Calculated properties

At the hybrid DFT (HSE06) level, a neutral nitrogen interstitial defect in Ta4Rh3 (P6/mmm) (28-atom cell) (remark: doubtful: the average over energy may be far from the value at the Fermi level itself, and can even change the other way) shows a N(E) within ~0.4 eV of EF of 0.484 states/eV per atom.

At the HSE03+SOC level, ordered CuBSTe0.5Se0.5 (C2) shows a directional harmonic mean hole mass ⟨1/mh*⟩⁻¹ of 0.362 m₀, an arithmetic mean of the Voigt and Reuss shear moduli of 49.45 GPa, a Young's modulus (Voigt–Reuss–Hill average) of 125.7 GPa, a highest Gamma-point phonon wavenumber of the calculated cell of 649.3 cm-1, an excess enthalpy over a mechanical mixture of I212121 CuBSSe and I212121 CuBSTe of 8.938 meV atom⁻¹ and a Hill-averaged Poisson ratio of 0.271.

At the r2SCAN+rVV10 level, substitutional tellurium on the aluminum site in pseudobrookite-type Al2TiO5 (1 in 12) shows a total magnetic moment per cell of 0.999 μ_B and a largest atomic spin magnetic moment of 0.552 μ_B.

At the vdW-DF2 level, ScTiNi(001) (Pnma) (7.3 Å film) shows a workfunction of 3.37 eV.